DFT results

When orthorhombic IrCa3Si3 [Cmcm] is calculated with r²SCAN, the Vzz(Ir) is 25.7 ×10²¹ V/m², the (Vxx − Vyy)/Vzz at the Ir site is 0.54, the magnitude of the Ir quadrupole coupling constant is 508 MHz and the highest Ir NQR frequency is 266 MHz. When monoclinic ScMnNa2Se4 [P2/m] is calculated with r2SCAN + SOC, the orbital contribution to the Mn magnetic moment with spins oriented along [−0.90 0 1] is 0.021 μ_B and the orbital contribution to the Mn magnetic moment with spins oriented along [1 0 0.83] is 0.022 μ_B. We ran r²SCAN on Ba2Hg(BO3)2 [C2/m] and found that its magnitude of the Hg quadrupole coupling constant is 443 MHz, its highest Hg NQR frequency is 224 MHz, its Vzz(B) is 2.72 ×10²¹ V/m², its magnitude of the B quadrupole coupling constant is 2.67 MHz and its highest B NQR frequency is 1.34 MHz. When a Si antisite on the Mg site in enstatite (magnesium metasilicate) (8c position, (x, y, z) = (0.14, 0.12, 0.15), growth chemical potentials minimizing the defect's E_form) is calculated with r2SCAN with HSE06 band edges (remark: further charges may be stable), the E_form at the VBM (q = +1) is -0.68 eV. We ran GGA-PBEsol on cubic NiFe3N [Pm-3m] and found that its spin-resolved e-ph coupling parameter λ (minority spin) is 1.34 and its spin-resolved λtr for the minority channel is 1.30. When tetragonal Ga2AuCuTe4 [I-42m] is calculated with r2SCAN+rVV10, the magnitude of the Au quadrupole coupling constant is 17.3 MHz and the highest Au NQR frequency is 8.63 MHz. We ran r2SCAN with HSE06 band edges on W on Ta's site in Ta2O3(TeO3)2 [P21/c] (site 4e at 0.37 0.0 0.6) (remark: further charges may be stable) and found that its trap level Et − Ev (-/+) is 3.70 eV, its trap depth Ec − Et (-/+) is 0.97 eV, its trap level Et − Ev (2-/-) is 3.91 eV, its trap depth Ec − Et (2-/-) is 0.76 eV, its trap level Et − Ev (3-/2-) is 4.26 eV and its trap depth Ec − Et (3-/2-) is 0.41 eV. We ran DD-RSH-CAM on Bi vacancy in Sr3BiN [Pm-3m] (remark: further charges may be stable) and found that its trap level Et − Ev (+/2+) is 0.19 eV, its trap depth Ec − Et (+/2+) is 0.77 eV, its trap level Et − Ev (0/+) is 0.96 eV and its trap depth Ec − Et (0/+) is 0.00 eV. We ran r2SCAN + SOC on rhombohedral GaRuCo2Sc4 [R-3m] and found that its MAE per unit volume is 0.10 MJ/m³ and its magnetocrystalline anisotropy energy is 0.044 meV per magnetic atom. We ran r2SCAN+rVV10 with HSE06 band edges on a film of InSe (0001) (P63/mmc) on PbS (111) (remark: this method missed its lab check) and found that its ΔEc (InSe relative to PbS) is -0.36 eV. We ran r2SCAN+U on trigonal IrCoAgO6 [P-31c] and found that its Vzz(Ir) is -2.24 ×10²¹ V/m², its (Vxx − Vyy)/Vzz at the Ir site is 0.62, its magnitude of the Ir quadrupole coupling constant is 44.2 MHz and its highest Ir NQR frequency is 23.5 MHz. We ran r²SCAN on the 193Ir nuclear gamma resonance (NGR) spectrum of monoclinic AlIrTi4 [C2/m] and found that its electric quadrupole splitting at the iridium nucleus is 2.22 mm/s, its Vzz(Ir) is 12.8 ×10²¹ V/m² and its (Vxx − Vyy)/Vzz at the Ir site is 0.90. We ran r²SCAN on tetragonal Rh4SmB4 [P42/nmc] and found that its color coordinate a* is 2. We ran r2SCAN with HSE06 band edges on Ge replacing B in LaSiBO5 stillwellite [P31] (growth conditions most conducive to defect formation) and found that its E_form at the VBM (q = +1) is -1.84 eV. We ran r2SCAN with HSE06 band edges on N replacing O in rhombohedral calcium stannate [R-3] (growth conditions most conducive to defect formation) and found that its ΔHf (EF = E_VBM + Eg/2) is 3.32 eV. We ran r²SCAN on the 193Ir nuclear gamma resonance (NGR) spectrum of monoclinic ZnIrRh6 [C2/m] and found that its electric quadrupole splitting at the iridium nucleus is 0.66 mm/s, its Vzz(Ir) is 4.00 ×10²¹ V/m² and its (Vxx − Vyy)/Vzz at the Ir site is 0.63. We ran r²SCAN on Y3NiAu [C2/m] and found that its magnitude of the Au quadrupole coupling constant is 131 MHz and its highest Au NQR frequency is 68.4 MHz. When the 193Ir nuclear gamma resonance (NGR) spectrum of hexagonal In3Ir2RhY3 [P-62m] is calculated with r²SCAN, the electric quadrupole splitting at the iridium nucleus is 4.36 mm/s, the Vzz(Ir) is 28.3 ×10²¹ V/m² and the (Vxx − Vyy)/Vzz at the Ir site is 0.00. We ran r²SCAN on YAl7N8 [Cm] (remark: signs depend on the cell's orientation) and found that its electro-optical coefficient r11 is 1.18 pm/V, its electro-optical coefficient r23 is -1.04 pm/V, its electro-optical coefficient r42 is -1.03 pm/V, its electro-optical coefficient r33 is 0.90 pm/V, its electro-optical coefficient r21 is -0.18 pm/V and its electro-optical coefficient r13 is 0.17 pm/V. When trigonal Pb3Zn3WO14P2 [P321] is calculated with r²SCAN, the 1D u_rms(Pb) at 298 K is 0.118 Å, the 1D u_rms(Zn) at 298 K is 0.093 Å, the 1D u_rms(W) at 298 K is 0.085 Å, the 1D u_rms(P) at 298 K is 0.086 Å and the 1D u_rms(O) at 298 K is 0.120 Å. We ran r2SCAN + SOC on monoclinic LaAs2P3 [P21/m] (remark: The undoped crystal's own electrons and holes change the coefficient by 10 μV/K or more up to 10²⁰ per cm³ at 300 K, up to 10²⁰ at 600 K and up to 10²⁰ at 900 K, and the second set's often at heavier doping and lower temperature too. Those values, of which some even have their sign reversed, hang on the overlap, and on giving electrons and holes the same relaxation time. r2SCAN can close a real gap. HSE06 gives these bands a gap of 0.09 eV) and found that its Seebeck coefficient α at 900 K without doping is -7 μV K⁻¹. We ran r²SCAN on amorphous Fe68B20Zr12 (remark: a learned potential made the glass; the density missed its lab check) and found that its mean coordination by solid-angle shells is 12.005 and its mean bond length by solid-angle shells is 2.556 Å. We ran r²SCAN on trigonal Au2YBaGe2 [P-3m1] and found that its Vzz(Au) is 34.5 ×10²¹ V/m², its (Vxx − Vyy)/Vzz at the Au site is 0.00, its magnitude of the Au quadrupole coupling constant is 457 MHz, its highest Au NQR frequency is 228 MHz and its Vzz(Ge) is 0.94 ×10²¹ V/m². We ran r2SCAN+rVV10 with HSE06 band edges on F-43m GaAs(111)B on F-43m GaP(111)A, fit 4 (remark: not checked against measurements) and found that its ΔEc (GaAs relative to GaP) is -0.34 eV.